Simulation summary

r2SCAN+rVV10 predicts that Sb4O5Br2 (P21/c) has a ΔE<sub>f</sub> of -1.30 eV atom⁻¹. HSE06 gives ZnBe4SeS4 (Imm2) a ΔE<sub>f</sub> of -1.07 eV atom⁻¹. r²SCAN gives AuGe<sub>2</sub>Te<sub>3</sub> (P-3m1) a ΔE<sub>f</sub> of 0.01 eV atom⁻¹. r²SCAN predicts that CuGaGe<sub>2</sub>N<sub>4</sub> (I-4) has a ΔE<sub>f</sub> of -0.19 eV atom⁻¹. r²SCAN predicts that YAu<sub>9</sub> (P4/m) has a ΔE<sub>f</sub> of -0.29 eV atom⁻¹. PBEsol gives IrP (P2<sub>1</sub>/c) a ΔE<sub>f</sub> of -0.48 eV atom⁻¹. r2SCAN+rVV10 predicts that K2IrC2 (P-3m1) has a ΔE<sub>f</sub> of 0.20 eV atom⁻¹. PBE gives CsRu<sub>4</sub>P<sub>2</sub> (Cmmm) a ΔE<sub>f</sub> of -0.28 eV atom⁻¹. r²SCAN predicts that Li<sub>2</sub>WO<sub>3</sub>(TeO<sub>3</sub>) (R3) has a ΔE<sub>f</sub> of -1.97 eV atom⁻¹. In experiments on Na2PtBr6 (phase not stated), the formation enthalpy is -221.8 kcal/mol (298 K). r2SCAN+rVV10 predicts that Na<sub>2</sub>PtBr<sub>6</sub> (P2<sub>1</sub>/c) has a ΔE<sub>f</sub> of -1.01 eV atom⁻¹. r²SCAN gives ThWO<sub>4</sub>(TeO<sub>3</sub>) (P2<sub>1</sub>/c) a ΔE<sub>f</sub> of -2.53 eV atom⁻¹. r²SCAN gives OsB (P63/mmc) a ΔE<sub>f</sub> of -0.17 eV atom⁻¹. r2SCAN+D4 predicts that YAsTe<sub>4</sub> (P4mm) has a ΔE<sub>f</sub> of -0.63 eV atom⁻¹. r²SCAN predicts that CoBe2 (Cmcm) (no spin) has a ΔE<sub>f</sub> of -0.19 eV atom⁻¹. r²SCAN predicts that CsLa(SeO<sub>4</sub>)<sub>2</sub> (P2<sub>1</sub>/c) has a ΔE<sub>f</sub> of -1.73 eV atom⁻¹. r²SCAN gives ordered TlI<sub>0.5</sub>Br<sub>0.5</sub> (P6<sub>3</sub>/mmc) a ΔE<sub>f</sub> of -0.86 eV atom⁻¹. r2SCAN+rVV10 gives Na<sub>2</sub>Li<sub>3</sub>Hg<sub>2</sub>Bi<sub>5</sub> (I4mm) a ΔE<sub>f</sub> of -0.32 eV atom⁻¹. r²SCAN gives Sr5Hg7Ti12O36 (Immm) a ΔE<sub>f</sub> of -2.66 eV atom⁻¹. r2SCAN+rVV10 gives RbCu4Se3 (Cmcm) a ΔE<sub>f</sub> of -0.43 eV atom⁻¹. r²SCAN predicts that Ca<sub>2</sub>HoSbO<sub>6</sub> (Pc) has a ΔE<sub>f</sub> of -2.95 eV atom⁻¹. r²SCAN predicts that La4O5F2 (R-3m) has a ΔE<sub>f</sub> of -3.94 eV atom⁻¹. r2SCAN+rVV10 gives KWOF<sub>5</sub> (Cm) a ΔE<sub>f</sub> of -2.96 eV atom⁻¹. r²SCAN predicts that NbSbO<sub>4</sub> (Cc) has a ΔE<sub>f</sub> of -2.30 eV atom⁻¹. r²SCAN gives orthorhombic ZnSrGeSe4 (I222) a ΔE<sub>f</sub> of -1.06 eV atom⁻¹. PBEsol gives WRePt (P-6m2) a ΔE<sub>f</sub> of 0.04 eV atom⁻¹. As measured, Al2S3 (P61) has a formation enthalpy of -724 kJ/mol (single crystal, 298 K). r2SCAN+rVV10 predicts that Al2S3 (R-3c) has a ΔE<sub>f</sub> of -1.23 eV atom⁻¹. r2SCAN+rVV10 gives RbCd<sub>4</sub>As<sub>3</sub> (R-3m) a ΔE<sub>f</sub> of -0.33 eV atom⁻¹. PBEsol predicts that NaReN3 (P1) has a ΔE<sub>f</sub> of -0.03 eV atom⁻¹. rev-vdW-DF2 predicts that MgPt2Te6 (P-3m1) has a ΔE<sub>f</sub> of -0.39 eV atom⁻¹. Experimentally, NaBO2 (R-3c) has a formation enthalpy of -977 kJ/mol (298 K). r²SCAN predicts that NaBO<sub>2</sub> (P6<sub>3</sub>/m) has a ΔE<sub>f</sub> of -2.37 eV atom⁻¹. r²SCAN gives YTeSe (P4/nmm) a ΔE<sub>f</sub> of -1.54 eV atom⁻¹. HSE06 predicts that ThAg<sub>2</sub>As<sub>2</sub> (P-3m1) has a ΔE<sub>f</sub> of -0.73 eV atom⁻¹.